DFT results

[LAK on r²SCAN geometries] low-density a-InGaZnO₄ (ρ = 5.53 g/cm³), Ga atom (bonded to 4 O at 1.84 to 1.86 Å), defect-free, quenched sample 6 (remark: such values missed their lab check; a learned potential made the glass): nuclear quadrupole coupling constant C_Q of ⁷¹Ga = -17.3 MHz